Relaxed structures from a DFT study of CH4 adsorbed on bare monoclinic ZrO2(001)

They can include metastable forms and reference structures, such as a clean host or a free molecule. Learned potentials proposed many of the starting structures, and made any amorphous part.

A slab (CH4O64Zr32), relaxed in r2SCAN+rVV10 with the first 24 atoms held:
101
Lattice="10.2553 0 0 0 10.4642 0 0 0 27" pbc="T T F"
O 4.068 3.734 5
O 9.196 3.734 5
O 4.068 8.966 5
O 9.196 8.966 5
O 1.314 1.067 5.239
O 6.441 1.067 5.239
O 1.314 6.299 5.239
O 6.441 6.299 5.239
Zr 2.827 5.001 5.897
Zr 7.954 5.001 5.897
Zr 2.827 10.233 5.897
Zr 7.954 10.233 5.897
Zr 0.121 2.426 6.085
Zr 5.249 2.426 6.085
Zr 0.121 7.658 6.085
Zr 5.249 7.658 6.085
O 1.55 3.726 6.686
O 6.678 3.726 6.686
O 1.55 8.959 6.686
O 6.678 8.959 6.686
O 3.697 1.302 6.989
O 8.825 1.302 6.989
O 3.697 6.534 6.989
O 8.825 6.534 6.989
O 3.952 3.99 7.617
O 9.082 3.99 7.609
O 3.953 9.221 7.613
O 9.08 9.222 7.612
O 0.931 1.584 7.968
O 6.058 1.583 7.97
O 0.93 6.816 7.97
O 6.056 6.817 7.971
Zr 2.487 2.841 8.507
Zr 7.619 2.84 8.502
Zr 2.489 8.073 8.507
Zr 7.617 8.073 8.505
Zr 4.811 0.235 8.809
Zr 9.938 0.237 8.81
Zr 4.809 5.471 8.813
Zr 9.939 5.467 8.81
O 1.233 4.189 9.339
O 6.364 4.192 9.33
O 1.23 9.418 9.338
O 6.359 9.417 9.339
O 3.272 1.331 9.732
O 8.399 1.332 9.731
O 3.268 6.563 9.738
O 8.399 6.564 9.733
O 8.749 3.902 10.238
O 3.612 9.129 10.248
O 8.74 9.132 10.247
O 3.614 3.901 10.258
O 5.651 1.039 10.646
O 0.528 1.05 10.64
O 0.524 6.279 10.648
O 5.65 6.275 10.651
Zr 2.079 5.002 11.175
Zr 7.208 4.995 11.163
Zr 2.078 10.232 11.169
Zr 7.203 10.226 11.171
Zr 4.399 2.39 11.478
Zr 9.529 2.399 11.475
Zr 4.39 7.621 11.486
Zr 9.52 7.627 11.478
O 0.847 3.643 12.012
O 5.974 3.629 11.985
O 0.818 8.892 12.009
O 5.951 8.88 12.011
O 8.059 1.25 12.365
O 2.927 1.251 12.37
O 2.926 6.472 12.384
O 8.049 6.48 12.371
O 3.2 3.939 13.026
O 8.336 3.933 12.962
O 3.186 9.17 12.979
O 8.312 9.166 12.986
O 0.207 1.518 13.296
O 5.326 1.518 13.304
O 5.315 6.747 13.316
O 0.194 6.751 13.305
Zr 1.635 2.815 13.905
Zr 6.79 2.801 13.869
Zr 6.754 8.048 13.896
Zr 1.628 8.057 13.892
Zr 4.052 0.235 14.081
Zr 9.189 0.234 14.079
Zr 4.047 5.473 14.126
Zr 9.162 5.478 14.08
O 0.41 4.172 14.729
O 5.652 4.198 14.7
O 0.439 9.412 14.747
O 5.564 9.408 14.742
O 2.799 1.483 14.986
O 7.955 1.498 14.981
O 2.823 6.799 14.983
O 7.934 6.754 14.987
H 2.27 4.526 16.205
H 4.019 3.97 16.272
C 3.111 4.218 16.833
H 2.826 3.314 17.368
H 3.324 5.029 17.525

A slab (CH4O64Zr32), relaxed in r2SCAN+rVV10 with the first 24 atoms held:
101
Lattice="10.2553 0 0 0 10.4642 0 0 0 27" pbc="T T F"
O 4.068 3.734 5
O 9.196 3.734 5
O 4.068 8.966 5
O 9.196 8.966 5
O 1.314 1.067 5.239
O 6.441 1.067 5.239
O 1.314 6.299 5.239
O 6.441 6.299 5.239
Zr 2.827 5.001 5.897
Zr 7.954 5.001 5.897
Zr 2.827 10.233 5.897
Zr 7.954 10.233 5.897
Zr 0.121 2.426 6.085
Zr 5.249 2.426 6.085
Zr 0.121 7.658 6.085
Zr 5.249 7.658 6.085
O 1.55 3.726 6.686
O 6.678 3.726 6.686
O 1.55 8.959 6.686
O 6.678 8.959 6.686
O 3.697 1.302 6.989
O 8.825 1.302 6.989
O 3.697 6.534 6.989
O 8.825 6.534 6.989
O 3.953 3.989 7.613
O 9.08 3.99 7.612
O 3.952 9.223 7.617
O 9.083 9.222 7.61
O 0.93 1.584 7.971
O 6.056 1.585 7.971
O 0.931 6.816 7.968
O 6.058 6.816 7.97
Zr 2.489 2.841 8.506
Zr 7.617 2.84 8.504
Zr 2.487 8.073 8.507
Zr 7.619 8.073 8.502
Zr 4.81 0.238 8.813
Zr 9.939 0.235 8.81
Zr 4.811 5.467 8.809
Zr 9.938 5.47 8.81
O 1.231 4.186 9.339
O 6.36 4.185 9.339
O 1.233 9.42 9.34
O 6.364 9.424 9.331
O 3.268 1.331 9.739
O 8.399 1.331 9.734
O 3.273 6.563 9.732
O 8.399 6.564 9.732
O 3.612 3.897 10.249
O 8.74 3.9 10.247
O 8.749 9.134 10.239
O 3.614 9.133 10.258
O 0.524 1.046 10.649
O 0.528 6.283 10.64
O 5.65 6.271 10.646
O 5.65 1.044 10.651
Zr 2.078 5.001 11.169
Zr 7.203 4.993 11.171
Zr 2.079 10.233 11.176
Zr 7.208 10.227 11.163
Zr 4.389 2.388 11.486
Zr 9.521 2.395 11.478
Zr 4.4 7.622 11.477
Zr 9.529 7.631 11.475
O 5.951 3.647 12.012
O 0.819 3.66 12.009
O 0.848 8.874 12.012
O 5.975 8.861 11.986
O 2.927 1.239 12.384
O 8.049 1.248 12.371
O 2.927 6.485 12.37
O 8.059 6.481 12.366
O 3.186 3.938 12.978
O 8.313 3.933 12.987
O 3.201 9.171 13.027
O 8.336 9.164 12.964
O 0.195 1.519 13.305
O 5.315 1.513 13.317
O 0.206 6.749 13.298
O 5.327 6.75 13.305
Zr 1.626 2.827 13.893
Zr 6.757 2.811 13.895
Zr 1.638 8.043 13.904
Zr 6.788 8.035 13.871
Zr 4.045 0.242 14.127
Zr 9.167 0.243 14.08
Zr 4.056 5.463 14.081
Zr 9.186 5.467 14.08
O 0.436 4.182 14.748
O 5.568 4.172 14.742
O 0.416 9.402 14.73
O 5.649 9.432 14.7
O 7.937 1.517 14.987
O 2.821 1.571 14.983
O 2.8 6.708 14.985
O 7.953 6.733 14.982
H 2.34 9.772 16.15
H 4.102 9.301 16.377
C 3.12 9.437 16.842
H 2.827 8.474 17.253
H 3.193 10.19 17.623

A slab (CH4O64Zr32), relaxed in r2SCAN+rVV10 with the first 24 atoms held:
101
Lattice="10.2553 0 0 0 10.4642 0 0 0 27" pbc="T T F"
O 4.068 3.734 5
O 9.196 3.734 5
O 4.068 8.966 5
O 9.196 8.966 5
O 1.314 1.067 5.239
O 6.441 1.067 5.239
O 1.314 6.299 5.239
O 6.441 6.299 5.239
Zr 2.827 5.001 5.897
Zr 7.954 5.001 5.897
Zr 2.827 10.233 5.897
Zr 7.954 10.233 5.897
Zr 0.121 2.426 6.085
Zr 5.249 2.426 6.085
Zr 0.121 7.658 6.085
Zr 5.249 7.658 6.085
O 1.55 3.726 6.686
O 6.678 3.726 6.686
O 1.55 8.959 6.686
O 6.678 8.959 6.686
O 3.697 1.302 6.989
O 8.825 1.302 6.989
O 3.697 6.534 6.989
O 8.825 6.534 6.989
O 3.952 3.989 7.613
O 9.08 3.99 7.612
O 3.952 9.223 7.617
O 9.083 9.222 7.609
O 0.93 1.584 7.971
O 6.056 1.585 7.971
O 0.931 6.816 7.968
O 6.058 6.816 7.97
Zr 2.489 2.841 8.507
Zr 7.617 2.841 8.504
Zr 2.487 8.073 8.507
Zr 7.619 8.073 8.502
Zr 4.81 0.238 8.813
Zr 9.939 0.235 8.81
Zr 4.811 5.467 8.809
Zr 9.938 5.47 8.81
O 1.23 4.186 9.339
O 6.359 4.185 9.339
O 1.233 9.421 9.34
O 6.363 9.424 9.331
O 3.268 1.331 9.739
O 8.399 1.332 9.733
O 3.272 6.563 9.732
O 8.399 6.564 9.732
O 3.612 3.897 10.249
O 8.74 3.9 10.247
O 8.749 9.134 10.239
O 3.614 9.133 10.258
O 0.525 1.047 10.649
O 0.528 6.283 10.64
O 5.65 6.272 10.646
O 5.65 1.044 10.651
Zr 2.078 5.001 11.169
Zr 7.203 4.994 11.171
Zr 2.079 10.233 11.176
Zr 7.207 10.227 11.164
Zr 4.389 2.389 11.486
Zr 9.52 2.395 11.479
Zr 4.399 7.623 11.478
Zr 9.529 7.631 11.475
O 5.951 3.647 12.011
O 0.819 3.66 12.01
O 0.847 8.875 12.012
O 5.974 8.862 11.987
O 2.926 1.24 12.384
O 8.049 1.248 12.371
O 2.927 6.484 12.37
O 8.059 6.481 12.366
O 3.186 3.938 12.979
O 8.313 3.934 12.987
O 3.2 9.171 13.027
O 8.336 9.165 12.963
O 0.194 1.52 13.305
O 5.315 1.515 13.316
O 0.207 6.749 13.297
O 5.326 6.751 13.305
Zr 1.627 2.825 13.892
Zr 6.754 2.815 13.896
Zr 1.635 8.047 13.905
Zr 6.79 8.034 13.871
Zr 4.047 0.241 14.127
Zr 9.163 0.246 14.08
Zr 4.052 5.466 14.081
Zr 9.188 5.466 14.08
O 0.438 4.18 14.748
O 5.565 4.175 14.742
O 0.412 9.405 14.73
O 5.651 9.431 14.7
O 7.935 1.521 14.987
O 2.822 1.567 14.983
O 2.798 6.713 14.985
O 7.954 6.731 14.982
H 2.309 9.764 16.17
H 4.064 9.246 16.332
C 3.113 9.442 16.839
H 2.813 8.51 17.312
H 3.253 10.228 17.577

A slab (CH4O64Zr32), relaxed in r2SCAN+rVV10 with the first 24 atoms held:
101
Lattice="10.2553 0 0 0 10.4642 0 0 0 27" pbc="T T F"
O 4.068 3.734 5
O 9.196 3.734 5
O 4.068 8.966 5
O 9.196 8.966 5
O 1.314 1.067 5.239
O 6.441 1.067 5.239
O 1.314 6.299 5.239
O 6.441 6.299 5.239
Zr 2.827 5.001 5.897
Zr 7.954 5.001 5.897
Zr 2.827 10.233 5.897
Zr 7.954 10.233 5.897
Zr 0.121 2.426 6.085
Zr 5.249 2.426 6.085
Zr 0.121 7.658 6.085
Zr 5.249 7.658 6.085
O 1.55 3.726 6.686
O 6.678 3.726 6.686
O 1.55 8.959 6.686
O 6.678 8.959 6.686
O 3.697 1.302 6.989
O 8.825 1.302 6.989
O 3.697 6.534 6.989
O 8.825 6.534 6.989
O 3.952 3.989 7.613
O 9.08 3.99 7.612
O 3.952 9.223 7.617
O 9.083 9.222 7.609
O 0.93 1.584 7.971
O 6.056 1.585 7.971
O 0.931 6.816 7.968
O 6.058 6.816 7.97
Zr 2.489 2.841 8.507
Zr 7.617 2.841 8.504
Zr 2.487 8.073 8.507
Zr 7.619 8.073 8.502
Zr 4.81 0.238 8.813
Zr 9.939 0.235 8.81
Zr 4.811 5.467 8.809
Zr 9.938 5.47 8.81
O 1.23 4.186 9.339
O 6.36 4.186 9.338
O 1.233 9.421 9.34
O 6.364 9.424 9.33
O 3.268 1.331 9.739
O 8.399 1.332 9.733
O 3.272 6.563 9.732
O 8.399 6.564 9.732
O 3.612 3.897 10.249
O 8.74 3.9 10.247
O 8.749 9.134 10.238
O 3.614 9.133 10.258
O 0.524 1.047 10.649
O 0.528 6.283 10.64
O 5.65 6.272 10.646
O 5.649 1.044 10.651
Zr 2.078 5.001 11.169
Zr 7.203 4.994 11.171
Zr 2.079 10.234 11.176
Zr 7.207 10.227 11.163
Zr 4.389 2.389 11.486
Zr 9.52 2.395 11.479
Zr 4.399 7.623 11.478
Zr 9.529 7.631 11.475
O 5.951 3.648 12.011
O 0.818 3.661 12.009
O 0.847 8.875 12.012
O 5.974 8.862 11.986
O 2.926 1.24 12.384
O 8.049 1.248 12.371
O 2.927 6.484 12.37
O 8.059 6.482 12.365
O 3.185 3.939 12.979
O 8.312 3.935 12.986
O 3.2 9.172 13.027
O 8.336 9.165 12.963
O 0.193 1.52 13.306
O 5.315 1.515 13.317
O 0.207 6.75 13.297
O 5.326 6.751 13.305
Zr 1.627 2.826 13.892
Zr 6.754 2.816 13.896
Zr 1.635 8.047 13.905
Zr 6.79 8.034 13.87
Zr 4.047 0.242 14.127
Zr 9.162 0.246 14.08
Zr 4.051 5.467 14.082
Zr 9.188 5.466 14.08
O 0.438 4.181 14.748
O 5.564 4.176 14.742
O 0.411 9.405 14.73
O 5.652 9.431 14.699
O 7.934 1.522 14.987
O 2.822 1.569 14.983
O 2.799 6.715 14.985
O 7.954 6.731 14.982
H 2.287 9.757 16.185
H 4.041 9.224 16.3
C 3.115 9.457 16.835
H 2.825 8.55 17.361
H 3.294 10.271 17.534
